First-principles data

crystal & symmetry & case & functional & remark & E$_f$ [eV] \\
\hline
CaScCuS$_2$Te & Cmcm, no. 63 & neutral point defect Cu$_\text{i}$, 36-atom host supercell, chemical potentials taken from the elemental phases & DFT-LDA & doubtful: it includes the strain energy of another functional's geometry & 0.92 \\